DFT results

Within HSE06 hybrid DFT, orthorhombic indium monosulfide (Pnnm, no. 58) (carriers: holes) is found to have a minimum effective mass of holes over all directions at the HSE06 level of 0.31 m_0, a maximum effective mass of holes over all directions with the HSE06 hybrid functional of 1.03 m_0, an assured valence-band density of states effective mass at the HSE06 level of 0.83 m_0, a hole Fermi surface complexity factor (HSE06) of 2.2, an assured hole Fermi surface complexity factor (HSE06) of 2.2 and a smallest HSE06 direct gap between the top two valence bands near the band edge of 0.60 eV.